DFT results

| formula | symmetry | case | method | lateral strain normal to both the load axis and [010] at 12% axial compression [%] | lateral strain normal to both the load axis and [010] at 14% axial compression [%] | lateral strain normal to both the load axis and [010] at 16% axial compression [%] | lateral strain normal to both the load axis and [010] at 18% axial compression [%] | lateral strain normal to both the load axis and [010] at 20% axial compression [%] | lateral strain normal to both the load axis and [010] at 22% axial compression [%] |
|---|---|---|---|---|---|---|---|---|---|
| indium arsenide | F-43m | under uniaxial compression along [100], all other stress components relaxed | r²SCAN | 4.8 | 5.6 | 6.5 | 7.4 | 8.3 | 9.2 |